ωB97M-V/SMD//B3LYP-D4 predicts that the aqueous cleavage of the Ta-O bond of TaO(OH)2-OTaO(OH)2 (a cluster model of Ta2O5) by HF2⁻ (6 further explicit waters, etchant at 1 mol/L, a path on which the metal first binds the new group) (remark: this method missed its lab check; no saddle was found, so a constrained structure stands in for it; includes the metal's uptake of water; the metal may hold too few waters; forms with a further bridge, which can be much lower, were left out) has an electronic energy change from the isolated reactants to the fourth TS (cleavage of the tantalum–oxygen bond) of -178.5 kJ mol⁻¹.

ωB97M-V/SMD//B3LYP-D4 gives Ge–N bond scission in GeF3-NHGe(OH)3 (oxidized Ge nitride surface cluster) by aqueous HF in the presence of H3O⁺ (3 extra explicit H2O, [preassociated etchant] = 1 M, associative mechanism) (remark: this method missed its lab check; no saddle was found, so a constrained structure stands in for it) an electronic energy change from the isolated reactants to the fourth TS (cleavage of the germanium–nitrogen bond) of -91.4 kJ mol⁻¹.